{"compound": "monoclinic YScSe2", "space_group": "Cm, No. 8", "method": "HSE06 hybrid DFT", "volume per atom [Å³ per atom]": 22}
{"compound": "tetragonal Sn8PbSi", "space_group": "I-4, No. 82", "system": "using the Sn8GeSi cell parameters", "method": "r2SCAN meta-GGA", "N(E) within ~0.2 eV of EF [states/eV per atom]": 0.017}
{"compound": "trigonal ScHf3N2S2", "space_group": "P3m1, No. 156", "method": "HSE12s", "theoretical VBM–CBM gap [eV]": 0.0}
{"compound": "monoclinic Ba2CaPbTe4", "space_group": "P2/m, No. 10", "method": "GGA-PBEsol", "E_f [eV/atom]": -1.4}
{"compound": "orthorhombic CaPd2", "space_group": "Imma, No. 74", "method": "GGA-PBEsol", "theoretical VBM–CBM gap [eV]": 0.0}
{"compound": "rhombohedral ordered In0.2Ga0.8Sb", "space_group": "R3m, No. 160", "system": "(0001) in-plane biaxial strain of +1.2%", "method": "r2SCAN meta-GGA", "lowest optical phonon frequency at Γ (imaginary shown as negative) [cm-1]": 30.81}
{"compound": "tetragonal TaP", "space_group": "I41md, No. 109", "system": "-0.8% [110] uniaxial strain", "method": "PET-MAD-S 1.6+D3(BJ) (machine-learned potential)", "lowest optical phonon frequency at Γ (imaginary shown as negative) [cm-1]": 133.1}
{"compound": "orthorhombic PtNiGe2", "space_group": "Pmc21, No. 26", "method": "PET-OMat-S (machine-learned potential)", "volume per atom [Å³ per atom]": 15}
{"compound": "tetragonal AlAs", "space_group": "P42/mnm, No. 136", "system": "-2.4% [110] uniaxial strain", "method": "GFN1-xTB (tight binding)", "strain energy [meV atom⁻¹]": 2.110, "uniaxial stress σ (positive in tension) [GPa]": -1.172}
{"compound": "trigonal Sn3HgPb2S6", "space_group": "P-31m, No. 162", "method": "DFT-LDA", "theoretical VBM–CBM gap [eV]": 0.0}
{"compound": "cubic MgZrF6", "method": "GGA-PBEsol", "remark": "without LO-TO splitting", "ω_max(Γ) [cm-1]": 646}
{"compound": "trigonal BaHfAs2O8", "space_group": "P-3, No. 147", "method": "GGA-PBEsol", "bulk elastic modulus [GPa]": 33}
{"compound": "monoclinic ordered Zr0.5Ti0.5Br4", "space_group": "P2, No. 3", "method": "r2SCAN+D3(BJ)-ATM", "remark": "without LO-TO splitting", "ω_max(Γ) [cm-1]": 340}
{"compound": "tetragonal Be2LiGaSe4", "space_group": "I-42m, No. 121", "method": "r2SCAN meta-GGA", "electron effective mass m* [m₀]": 0.43}
{"compound": "orthorhombic Sc2AlSiGe", "space_group": "Imm2, No. 44", "method": "optPBE-vdW", "theoretical VBM–CBM gap [eV]": 0.0}
{"compound": "orthorhombic YMoO3", "space_group": "Pnma, No. 62", "system": "-1.2% [001] uniaxial strain", "method": "GGA-PBEsol", "remark": "not the ground state", "N(E) within ~0.4 eV of EF [states/eV per atom]": 0.497, "spin polarisation near the Fermi level [%]": 25.54, "largest atomic spin magnetic moment [μ_B]": 0.447}